Task: estimate the DFT (r2SCAN) result for Li2LaIrH8 (P-3).
Answer: ΔE(VB1–VB2) 0.60 eV

Task: estimate the r2SCAN+rVV10 result for Al(NH3)2F3 (C2/m).
Answer: ΔE(VB1–VB2) 0.77 eV

Q: What does r2SCAN+rVV10 give for RbKTl2Br4 (P2/m)?
A: The ΔE(VB1–VB2) is 0.14 eV.

Q: What does DFT (r2SCAN) give for Li7Ba2CuN4 (Imm2)?
A: The ΔE(VB1–VB2) is 0.05 eV.

Q: What does r2SCAN+rVV10 give for C26H16F8P2 (P-1)?
A: The ΔE(VB1–VB2) is 0.47 eV.

Q: What does DFT (r2SCAN) give for FrRb5Zn2O5 (Cm)?
A: The ΔE(VB1–VB2) is 0.00 eV.

Q: What does DFT (r2SCAN) give for Mg2PaN3 (Immm)?
A: The ΔE(VB1–VB2) is 0.24 eV.

Q: What does DFT (r2SCAN) give for AgBiSCl2 (Cmcm)?
A: The ΔE(VB1–VB2) is 0.39 eV.

Q: What does DFT (r2SCAN) give for double perovskite LiBa2IO6?
A: The ΔE(VB1–VB2) is 0.00 eV.

Task: estimate the DFT (r2SCAN) result for Ba3Ti4Nb4O21 (C2/c).
Answer: ΔE(VB1–VB2) 0.00 eV

Task: estimate the r2SCAN+rVV10 result for W3MoSe6S2 (P3m1).
Answer: ΔE(VB1–VB2) 0.06 eV

Q: What does r2SCAN+rVV10 give for C11H10Cl2N4OZn (Fdd2)?
A: The ΔE(VB1–VB2) is 0.00 eV.

Q: What does DFT (r2SCAN) give for FrTa(PO4)2 (C2/m)?
A: The ΔE(VB1–VB2) is 0.08 eV.

Q: What does r2SCAN+rVV10 give for Li2BaPtCl8 (P-1)?
A: The ΔE(VB1–VB2) is 0.12 eV.

Q: What does DFT (r2SCAN) give for Ba2Mg12Sn7 (P-3)?
A: The ΔE(VB1–VB2) is 0.03 eV.

Task: estimate the r2SCAN+rVV10 result for Cs5P2I (I4/mcm).
Answer: ΔE(VB1–VB2) 0.00 eV

Task: estimate the r2SCAN+rVV10 result for Rb3TbSb2Te6 (C2/m).
Answer: ΔE(VB1–VB2) 0.20 eV

Q: What does r2SCAN+rVV10 give for C6H10ClNO (C2/c)?
A: The ΔE(VB1–VB2) is 0.00 eV.

Task: estimate the DFT (r2SCAN) result for RbNaRuO3 (C2/c).
Answer: ΔE(VB1–VB2) 0.36 eV

Q: What does DFT (r2SCAN) give for InAlP2 (P-4m2)?
A: The ΔE(VB1–VB2) is 0.00 eV.

Task: estimate the r2SCAN+U+rVV10 result for Hg2NiF8 (C2/m).
Answer: ΔE(VB1–VB2) 0.21 eV

Q: What does r2SCAN+rVV10 give for Ba2P2Se6 (barium hexaselenohypodiphosphate) (R-3)?
A: The ΔE(VB1–VB2) is 0.00 eV.

Task: estimate the r2SCAN+rVV10 result for C16H14N2S3 (P-1).
Answer: ΔE(VB1–VB2) 0.04 eV

Q: What does DFT (r2SCAN) give for Mg4ZrN4 (P-1)?
A: The ΔE(VB1–VB2) is 0.17 eV.

Q: What does r2SCAN+rVV10 give for C5H10Cl4N3O2P3 (P-1)?
A: The ΔE(VB1–VB2) is 0.00 eV.

Q: What does DFT (r2SCAN) give for Sm3NbO4S3 (Pna21)?
A: The ΔE(VB1–VB2) is 0.00 eV.

Task: estimate the r2SCAN+rVV10 result for CsAgCu2I4 (I222).
Answer: ΔE(VB1–VB2) 0.42 eV

Q: What does r2SCAN+rVV10 give for Pt2BrCl (R3m)?
A: The ΔE(VB1–VB2) is 0.73 eV.

Task: estimate the DFT (r2SCAN) result for Li2CdP4O12 (Pnma).
Answer: ΔE(VB1–VB2) 0.00 eV

Q: What does r2SCAN+rVV10 give for K2Sc2ZrTe6 (C2/m)?
A: The ΔE(VB1–VB2) is 0.00 eV.

Task: estimate the r2SCAN+rVV10 result for TlAuCl4 (thallium tetrachloroaurate) (C2/c).
Answer: ΔE(VB1–VB2) 0.00 eV

Task: estimate the DFT (r2SCAN) result for Sn6SiO8 (P63mc).
Answer: ΔE(VB1–VB2) 0.00 eV